At the r²SCAN+rVV10 level, monoclinic C29H20CoN2O3P [#5] shows an enthalpy of formation of -0.03 eV/atom.
According to r²SCAN+rVV10, KCuThSe2S [Cmcm] has an enthalpy of formation of -1.58 eV/atom.